Calculated properties

formula	space group	system	theory	result
Cu2HgSiSTe2Se	Cm	+1.2% shear strain between [001] and [010]	DFT-r2SCAN	mean nearest-neighbour distance 2.372 Å; minimum distance from S to its nearest neighbors 2.138 Å; first-shell S bond distance (max.) 2.297 Å
MoNi	Pmma	on the lattice of MoRh	DFT-r2SCAN	mean nearest-neighbour distance 2.684 Å; average distance from the Ni site to its 12 nearest neighbors 2.733 Å
Pb2Sn2SSe3	No. 25	uniaxial [010] strain of +1.5%, laterally clamped	DFT-r2SCAN	mean nearest-neighbour distance 2.903 Å; minimum distance from Se to its nearest neighbors 2.914 Å; first-shell Se bond distance (max.) 3.239 Å
ZnGa2GeN4	No. 25	in the ZnGa2SnN4 lattice	DFT-r2SCAN	mean nearest-neighbour distance 1.921 Å; average distance from the Ge site to its 4 nearest neighbors 1.932 Å
AuCd2AlSe4	No. 121	in the AgCd2AlSe4 lattice	DFT-HSE06	mean nearest-neighbour distance 2.506 Å; average distance from the Au site to its 4 nearest neighbors 2.662 Å
La2AlGa	No. 38	in the La2AlSi lattice	DFT-r2SCAN	mean nearest-neighbour distance 2.896 Å; average distance from the Ga site to its 2 nearest neighbors 2.570 Å
D022 TaPt3	No. 139	in the VPt3 lattice	DFT-r2SCAN	mean nearest-neighbour distance 2.730 Å; average distance from the Ta site to its 12 nearest neighbors 2.752 Å
ZnN2	C2/m	on the lattice of HgN2	DFT-PBEsol	mean nearest-neighbour distance 1.853 Å; average distance from the Zn site to its 10 nearest neighbors 3.493 Å
CaC2-type barium dioxide	-	uniaxial [110] strain of +1.5%, laterally clamped	DFT-HSE06	mean nearest-neighbour distance 1.878 Å; minimum distance from O to its nearest neighbors 1.469 Å; first-shell O bond distance (max.) 1.469 Å
LiCdSeI	No. 160	in the LiHgSeI lattice	DFT-r2SCAN	mean nearest-neighbour distance 2.616 Å; average distance from the Cd site to its 3 nearest neighbors 2.653 Å
Pb4CdSTe4	No. 166	+1.6% biaxial strain parallel to (0001), zero out-of-plane strain	DFT-HSE06	mean nearest-neighbour distance 3.151 Å; minimum distance from Te to its nearest neighbors 3.097 Å; first-shell Te bond distance (max.) 3.282 Å
Zr2AlN	R-3m	on the lattice of Ti2AlN	DFT-PBEsol	mean nearest-neighbour distance 2.286 Å; average distance from the Zr site to its 3 nearest neighbors 2.135 Å